Calculated properties

With r²SCAN+rVV10, we obtain for Cl-substituted rutile SnO2(110) (initially bare, 1.6 O/nm² replaced, 2 Cl per O) (1.29 nm² cell) (remark: sensitive to the slab's thickness) a q_Sn from Bader analysis before modification, averaged over surface Sn that will bond to 1 added Cl of 2.55 e, a ⟨q_Bader⟩ after modification, surface Sn coordinated by 1 added Cl of 2.53 e, a pre-modification average Sn–O back-bond distance (bonds that remain unbroken) at surface Sn sites that bind 1 added Cl of 2.081 Å and a ⟨d(Sn–O)⟩ of the intact back bonds after modification for surface Sn bonded to 1 of the added Cl atoms of 2.069 Å.

With r²SCAN+rVV10, we obtain for the reaction Si3H8(g) → SiH(SiH3)2* + H* (dissociative adsorption) at two neighbouring rebonded atoms at a step's foot (bare Si and bare Si) on Si(001)-(2×1):H surface with SB steps of the rebonded type, bare only at the reaction site (4.73 nm² cell) (remark: this method missed its lab check on barriers; no saddle was found; the barrier from the intact adsorbed state is unknown) an activation barrier relative to the start of the reaction pathway of 0.00 eV.

Calculations on a surface O atom (bonded to H and 5 Mg; donating an H bond to S; 0.1 Å above the adsorbate-free surface's top heavy atom) beside reacted H2S (split into SH (on Mg) and H (on O)) on clean MgO(100) (coverage 0.71 per nm²) with HSE06 ΔSCF on r²SCAN+rVV10 geometries (remark: its lab check passed, but had no case like this; other products may be lower) yield a BE(O 1s) relative to E_vac of the surface prior to adsorption (single-line experimental calibration) of 535.49 eV and an O 1s binding energy shift relative to the substrate peak of 1.80 eV.

Calculations on a surface Rh atom (bonded to 9 Rh, and to N of the adsorbate; 0.2 Å above the adsorbate-free surface's top heavy atom; one of 2 alike) beside intact adsorbed SiMe2(NMe2)2 on uncovered (111) face of rhodium (coverage 1.01 per nm²) with PBEsol ΔSCF on r²SCAN+rVV10 geometries (remark: its lab check passed, but had no case like this) yield a binding energy of the Rh 3d5/2 photoemission line (zero at the Fermi level, calibrated using one measured line) of 307.03 eV and a Rh 3d5/2 binding energy shift relative to the substrate peak of -0.18 eV.

Calculations on the W(CH3) + O → W(CH2) + OH reaction with all species adsorbed on W(110) with RPBE//rev-vdW-DF2 yield an activation barrier with respect to the separately adsorbed reactants of 1.69 eV.

Calculations on wurtzite AlN with 12.5% Li and 12.5% P on the cation sublattice (stress-free, one quasi-random Al36Li6P6N48 cell) with r²SCAN+rVV10 yield an ECN of N of 3.4 and a mean interatomic distance from N to its bonded neighbors of 1.828 Å.

With transition-state theory on ωB97M-V//r²SCAN+rVV10, we obtain for the reaction AsH3 → AsH2* + H* (with the H going to the surface's O, opening one of the surface's Si-O bonds) on amorphous SiO2 with 4.1 OH per nm² (1.45 nm² cell, gas at 10 Pa) (remark: r2SCAN+rVV10 missed its lab check on sticking probabilities; one patch of a glass that a learned potential made; the product can fall back, so it assumes a further step that takes 1 s; the slab has a lower form) a log₁₀ of the net reaction rate per surface site (s⁻¹) at 150 °C, side reactions ignored of -22.2, a log₁₀ of the net reaction rate per surface site (s⁻¹) at 250 °C, side reactions ignored of -18.8, a log₁₀ of the net reaction rate per surface site (s⁻¹) at 350 °C, side reactions ignored of -17.5 and a log₁₀ of the net reaction rate per surface site (s⁻¹) at 450 °C, side reactions ignored of -16.5.

With transition-state theory on r²SCAN+rVV10, we obtain for the reaction O-H* + MoO2Cl2 → O-MoO2Cl* + HCl at a full inhibitor layer of trimethoxy(propyl)silane (bound by Si(nPr)(OMe)3 + H* → SiC5H13O2* + CH4O; 2.0 per nm²), less one molecule per cell, on a-TiO2 with a surface OH coverage of 4.1 per nm² (1.46 nm² cell, gas at 10 Pa) (remark: not checked against measurements; one patch of a glass that a learned potential made; with estimated vibrations) a log10 k_des (k_des in s⁻¹) for the gaseous product at 400 °C of 12.5 and a log10 of the reaction probability at 400 °C of -3.0.